optB88-vdW//rev-vdW-DF2 run on bond scission of adsorbed MoOBr4 that gives MoOBr3* and Br* on molybdenum (321) (remark: this method puts whole depositions too far uphill) finished: energy of reaction with all species adsorbed separately = -2.44 eV
optB88-vdW//rev-vdW-DF2 run on splitting of an adsorbed CH species into atomic C and atomic H, both adsorbed on Ru(0001) (remark: not checked against measurements) finished: energy of reaction with all species adsorbed separately = 0.11 eV